We ran PBE0-D3(BJ)/SMD//B3LYP-D4 on the aqueous cleavage of the Sn-O bond of SnF3-OSi(OH)3 (a cluster model of a silicate of Sn) by OH⁻ (3 further explicit waters, etchant at 1 mol/L, hydrolysis) (remark: this method missed its lab check; the change with temperature is unreliable; the metal has fewer neighbors than in many solids, so may react far more easily than its film; the metal may hold too few waters; ωB97M-V's barriers on metals are below measured ones; forms with a further bridge, which can be much lower, were left out) and found that its log10 of the per-bond transition state theory rate in s⁻¹ at 80 °C in 1 M etchant is 5.9.
We ran HSE06 (partly with r²SCAN force constants) + T-matrix and Boltzmann transport on a Sr atom occupying a Zn lattice site in ZnO (neutral defects, 1 × 10²⁰ cm⁻³, directionally averaged) (remark: the same calculation in r2SCAN missed its lab check) and found that its κ_lat at 300 K with boundary scattering (L = 20 nm) is 9.32 W m⁻¹ K⁻¹, its κ_lat at 300 K with boundary scattering (L = 100 nm) is 16.2 W m⁻¹ K⁻¹ and its κ_lat at 300 K with boundary scattering (L = 1000 nm) is 24.1 W m⁻¹ K⁻¹.
We ran r2SCAN on interstitial V in amorphous Ni50Zr50 (relaxed from the largest voids, site-averaged) (remark: a learned potential made the glass) and found that its Bader effective charge of V at its stable site, positive for electron loss is 0.26 e, its Bader atomic volume of V in the relaxed resting position is 14.5 Å³, its local moment on the V atom at its resting site is 1.80 μB and its nearest-neighbour distance from V at its equilibrium position is 2.41 Å.
We ran HSE06 on B on Si's site next to S on O's site in α-quartz SiO2 (space group P3221) (in its lowest form at each charge) (remark: the supercell may bias an open shell's anisotropy; not checked against measurements) and found that its minimum principal component of the elastic dipole tensor for q = 0 (positive = expansive) is -3.8 eV, its middle principal value of the elastic dipole tensor P_ij at q = 0 (positive = expands the crystal) is -1.0 eV and its P_1 in the 0 charge state (elastic dipole principal values ordered P_1 ≥ P_2 ≥ P_3, positive for dilatation of the crystal) is 12.6 eV.